Calculated properties

The neutral cobalt vacancy in MnCo2Si in #123 (32-atom cell) was studied in r²SCAN+rVV10 (remark: doubtful: the average over energy may be far from the value at the Fermi level itself, and can even change the other way), where its spin polarization ratio near the Fermi energy equals 60.99 %.